First-principles data

r2SCAN run on hexagonal MgPbSSe (P-6m2), (11-20) facet, 9.9-Å-thick slab finished: calculated energy band gap = 1.40 eV
PBEsol run on monoclinic Ni4AgCu4Sn3 (Cm), Bi atom occupying a Sn lattice site (Bi_Sn) (next to 2 Ag, 6 Cu and 4 Ni), 1 in every 9 substituted finished: energy of substitution = 1.13 eV
PBEsol run on Ta3WMo (C2/m), (010) surface, 4.5 Å film finished: specific surface energy = 2.99 J m-2
LDA run on monoclinic Sn2Si5 (C2/m), (100) facet, H-terminated 16.4 Å slab (remark: doubtful: it includes the strain energy of another functional's geometry) finished: excess energy per unit surface area vs. the bulk and free H2 molecules = 0.333 J m-2
PET-OMat-S (machine-learned potential) run on Sn3GeSi8 (P3m1), neutral Sn-on-Si antisite (site 8 of 8), 48-atom cell, from the pure elements finished: E_f = 0.64 eV
r2SCAN run on BaTiO3 (C2221), Gd substituting for Ba (site 1 of 2), 1 in 6 finished: energy of substitution = 0.28 eV
HSE06 run on orthorhombic Sr2PtPd3Si4 (C222), neutral N in an interstitial position (N_i), 30-atom simulation cell finished: DOS within ~0.4 eV of E_F = 0.334 states/eV per atom
SOGGA run on orthorhombic In2AlN2As (Imm2), (100) facet, 5.5-Å-thick slab finished: conduction band minimum below the vacuum level = 4.55 eV
vdW-DF-cx run on cubic NbV2 (Fd-3m) (remark: doubtful: the average over energy may be far from the value at the Fermi level itself, and can even change the other way) finished: DOS within ~0.4 eV of E_F = 1.314 states/eV per atom
PET-OMat-S (machine-learned potential) run on triclinic Mg3Ti5BiO15 (P1), pair in the middle configuration (remark: doubtful: the cell, or its vacuum, may be too small for this result) finished: pair interaction energy (negative = attractive) = -0.061 eV
HSE12s run on hexagonal ZrTiCSe (P-6m2), neutral N in an interstitial position (N_i), 32-atom simulation cell finished: DOS within ~0.4 eV of E_F = 0.244 states/eV per atom
HSE06 run on orthorhombic Ti6RuCu5 (Cmm2), (010) facet, 19.6-Å-thick slab finished: work function Φ = 4.18 eV
r2SCAN run on rhombohedral ordered Hf0.5Zr0.5Ge (R-3m), neutral Ge monovacancy (V_Ge), 52-atom simulation cell finished: average outward displacement of the defect's nearest neighbors = 0.049 Å, maximum displacement of a host atom from its unrelaxed position = 0.054 Å
PET-OMAD-S (machine-learned potential) run on ScNb2B4 (Immm) finished: E_f = -0.88 eV atom⁻¹
r2SCAN run on tetragonal Ca3Pt4Ga4 (I-42m), Al atom occupying a Ga lattice site (Al_Ga), 1 in every 12 substituted finished: lattice parameter a = 7.700 Å, length of lattice vector c = 7.697 Å, average distance from the impurity site to the 4 nearest atoms = 2.460 Å, relative variation of the volume per atom = -0.034 %
HSE06 run on tetragonal CuPN2 (I-42d), Hf atom occupying a Cu lattice site (Hf_Cu), 1 in every 10 substituted (remark: doubtful: the moment doesn't fit the electron count, so bands are partly filled on this k-mesh) finished: calculated largest eigenvalue gap in the neighborhood of the Fermi level = 2.071 eV, calculated HOMO-LUMO energy gap ΔE_HL = 0.000 eV, total magnetization of the cell = 2.75 μB, maximum spin magnetic moment on a single atom = 1.179 μB
PBEsol run on monoclinic HfZrTiNi4AsP3 (Pm) finished: E_f = -1.01 eV atom⁻¹
AM05 run on tetragonal TaCo6Al (P4/mmm) finished: DOS within ~0.4 eV of E_F = 1.258 states/eV per atom, degree of spin polarisation around E_F = -52.84 %, maximum spin magnetic moment on a single atom = 1.436 μB
MVS run on monoclinic Pb3Sn2Se2Te3 (C2/m) finished: harmonic mean of the directional hole effective masses = 0.093 m_e
TM run on Mg3PtPd2Ga3 (P-62m), (10-10) surface, 6.0 Å film (remark: doubtful: it includes the strain energy of another functional's geometry) finished: specific surface energy = 1.43 J m-2
PBEsol run on tetragonal ordered Mo0.5W0.5Ni3Ga2 (I4/mmm) finished: E_f = -0.28 eV atom⁻¹
LDA run on Ta5Ge (Cmmm) (remark: doubtful: it includes the strain energy of another functional's geometry) finished: E_f = -0.08 eV atom⁻¹
SOGGA run on NiTa2S6, 2D slab (remark: doubtful) finished: DOS within ~0.4 eV of E_F = 0.182 states/eV per atom
HSE12 run on rhombohedral Ti2Ru4PtAl3 (R3m), (11-20) facet, 8.5-Å-thick slab (remark: doubtful: it includes the strain energy of another functional's geometry) finished: specific surface energy = 2.82 J m-2
r2SCAN+rVV10 run on Pb2SnSe3 (Cmmm), (010) surface, 9.1 Å film finished: E_vac − E_VBM = 4.21 eV
BEEF-vdW run on hexagonal Ti4AuAsN2 (P-6m2) (remark: doubtful: it includes the strain energy of another functional's geometry) finished: E_f = -1.12 eV atom⁻¹
r2SCAN+D3(BJ) run on hexagonal ThPtIn (P-62m), neutral Th on the In site (Th_In), 27-atom simulation cell finished: DOS within ~0.4 eV of E_F = 0.517 states/eV per atom
r2SCAN run on trigonal K2CuIrH6 (P-3m1) finished: CBM effective mass = 0.72 m_e
PBEsol run on tetragonal CoSn4 (P4/nbm), (100) facet, 12.4-Å-thick slab (remark: doubtful) finished: DOS within ~0.2 eV of E_F = 0.530 states/eV per atom
PET-MAD-S 1.6 (machine-learned potential) run on cubic Y6Al2N (Fm-3m), (111) facet, 21.9-Å-thick slab finished: specific surface energy = 1.11 J m-2
r2SCAN run on B1 magnesia finished: lowest photon energy hν with α ≥ 10 μm⁻¹ = 6.402 eV, R(589 nm) = 6.693 %, index of refraction at 589 nm = 1.698, k (589 nm) = 0.000, index of refraction at 193 nm = 1.957, k (193 nm) = 0.155 [observed: refractive index 1.736 (mean index)]
PBEsol run on tetragonal Co2Al3 (I4/mmm) finished: lattice parameter a = 2.933 Å, length of lattice vector c = 14.07 Å, density = 5.455 g/cm3, mean nearest-neighbor separation = 2.434 Å, shortest interatomic contact = 2.413 Å